Calculated properties

crystal  symmetry  case  functional  remark  result
perovskite polymorph of SrTiO3  -  (110) film clamped to the lattice of SrNbO3, space group Cc, pseudocubic axes a ≤ b  DFT-LDA  not checked against measurements; its symmetry isn't settled; omits the quantum motion that keeps real SrTiO3 non-polar  mean Ti polar displacement along the a axis 0.067 Å; polar displacement parallel to b averaged over titanium sites 0.067 Å; average Ti polar off-centering along c 0.123 Å
CH3CHCHCCH/Mo(321)  -  -  detailed balance with unit sticking on r2SCAN+rVV10//rev-vdW-DF2  the same calculation in rev-vdW-DF2 missed its lab check on binding energies  log10(k_des/s⁻¹) at 200 °C -34.5; log10(k_des/s⁻¹) at 300 °C -25.0; log10(k_des/s⁻¹) at 400 °C -18.4
gaseous RuH4⁺  -  doublet, rearranged, cation of: ruthenium tetrahydride  r2SCAN-D4//ωB97X-D3(BJ)  -  quartet-state electronic energy with respect to the doublet state 0.25 eV
N vacancy near the interface of Si3N4 on polar GaN surfaces  -  6.0 Å inside GaN from its N-polar (000-1) interface with Si3N4 (interface 2), bonded to 4 Ga  r²SCAN  one site in one model; one charge is only metastable; the same calculation in HSE06 missed its lab check  energy of the +1/0 transition level relative to the valence-band edge of GaN 2.42 eV; energy of the 0/-1 transition level relative to the valence-band edge of GaN 2.60 eV
ZnO (zinc oxide)  -  tin-for-zinc substitution complexed with a vacancy on the zinc sublattice, charge +1, spin 1/2, about C1 symmetry, nucleus: Zn with 4 O at 1.93 to 2.01 Å, 2.01 Å from the atom with the most spin  PBEsol on HSE06 geometries  the isotropic part lacks core polarization  ⁶⁷Zn isotropic hyperfine interaction A_iso -12.9 MHz; axial hyperfine parameter b(⁶⁷Zn) (where A∥ = a + 2b) 2.55 MHz
Br–Zr pair (neutral atoms, isolated)  -  lowest electronic state found, head-on collision, vs. center-of-mass energy  scalar-relativistic LDA  not checked against measurements  distance of closest approach r0 at E = 1 eV 1.808 Å; distance of closest approach r0 at E = 3 eV 1.750 Å; distance of closest approach r0 at E = 10 eV 1.616 Å; distance of closest approach r0 at E = 30 eV 1.417 Å; distance of closest approach r0 at E = 100 eV 1.138 Å; distance of closest approach r0 at E = 300 eV 0.874 Å
gas-phase reaction Pt(dmp)2 → Pt(dmp) + dmp  -  dmp: 3-dimethylaminopropyl  a collision-limit estimate on CCSD(T)//PBE0-D3(BJ)  not checked against measurements  common logarithm of an upper bound on the high-pressure-limit rate constant in s⁻¹ at 200 °C -24.8; common logarithm of an upper bound on the high-pressure-limit rate constant in s⁻¹ at 300 °C -16.4; common logarithm of an upper bound on the high-pressure-limit rate constant in s⁻¹ at 400 °C -10.6
Ni2Al3  P-3m1  off-center F on Al's site, the 1a Al site  RPBE  not checked against measurements  ΔEf relative to the most stable F site (Ni-rich limit set by E_f = 0 for a native defect) 2.32 eV; ΔEf relative to the most stable F site (Al-rich limit set by E_f = 0 for a native defect) 3.81 eV; relative formation energy of F (most stable site = 0) at chemical potentials midway between the two limits 3.06 eV
pseudomorphic V film on the bare cubic TaN(100) surface  -  3 ML  r2SCAN+rVV10  includes a change of the substrate itself; a soft, vacancy-free slab, unlike the real crystal; the slab's layers can slide, which moves energies by 0.2 eV  WF 3.86 eV; closest film–substrate contact to N, first film layer 2.07 Å; Bader atomic charge averaged over the first layer 0.40 e; absolute value of the Hirshfeld-projected spin moment per atom, top layer 1.07 μB; d-band center of the topmost atomic layer (EF = 0) 0.71 eV
gaseous GaCl2(OH)  -  name: dichloro(hydroxo)gallium  ωB97X-D3(BJ)  -  Hirshfeld charge q(Ga) 0.58 e; lowest Cl Hirshfeld atomic charge -0.20 e; highest net charge on an individual chlorine atom from Hirshfeld population analysis -0.18 e; net Hirshfeld charge of the hydroxide ligand -0.21 e
one F atom replacing one O atom in a-InGaZnO4  -  O site, original bond lengths 1.91 Å (Zn) and 2.16, 2.16, 2.29 Å (In)  HISS  a learned potential made the glass; not checked against measurements; one site in one model  O-vacancy filling reaction energy vs. ½F2 (q_empty = 0, q_filled = +1, EF at CBM, favorable below zero) -4.53 eV; O-vacancy filling reaction energy vs. ½F2 (q_empty = +2, q_filled = +1, EF at CBM, favorable below zero) -6.09 eV
adsorbed CHC on Al/Sc-terminated Al3Sc(111)  -  -  rev-vdW-DF2  -  shortest adsorbate-to-substrate C–Al bond distance 1.95 Å; shortest adsorbate-to-substrate C–Sc bond distance 2.34 Å; intra-adsorbate C–C bond length 1.50 Å; d_C–H of the adsorbed species 1.11 Å
surface reaction RhH(PF3)* → Rh(PF3)* + H* on the Si-terminated MnP-type RhSi(011) surface (axes b < a < c)  -  -  harmonic transition-state theory on r2SCAN+rVV10//rev-vdW-DF2  the same calculation in rev-vdW-DF2 missed its lab check on barriers  log10(kf/s⁻¹) at 200 °C 4.9; log10(kf/s⁻¹) at 300 °C 6.3; log10(kf/s⁻¹) at 400 °C 7.4; log10 of the site-normalized backward rate constant in s⁻¹ at unit coverages, 300 °C 8.2
InAs model cluster In(OH)2(H2O)-AsH2 at the second intermediate of its indium–arsenic bond cleavage by HBr in aqueous medium  -  3 further explicit waters, etchant at 1 mol/L, its parts already together, a path on which the metal first binds the new group; at this point: with the bond whole and a new group other than water on the metal  ωB97M-V/SMD//B3LYP-D4  -  In(central)–As(leaving) Wiberg index 0.61; IAO partial charge of the central In 1.28 e; IAO atomic charge on the departing As atom 0.34 e; WBI(In–Br, new bond) 0.66
SiMe2(NMe2)2 adsorbed on bare α-quartz SiO2(0001), closed by siloxane bridges  -  intact molecule, surface coverage 0.70 nm^-2  rev-vdW-DF2//r2SCAN+rVV10  not checked against measurements  electronic adsorption energy ΔE_ads, exothermic negative -0.44 eV
CO2* → CO* + O* on Ru(0001) precovered with 5.9 × 10¹⁴ CO cm⁻²  -  in-plane cell area 1.02 nm²  harmonic transition-state theory on RPBE//rev-vdW-DF2  any barrier to entering the layer is left out  log10 of the reactive uptake coefficient at 300 °C, excluding site blocking by the layer -10.6